{"formula": "tetragonal Cd2TeSe", "sg": "P-4m2", "xc": "WC", "remark": "doubtful: it includes the strain energy of another functional's geometry", "mixing enthalpy with respect to F-43m CdTe and F-43m CdSe [meV per atom]": 13.78}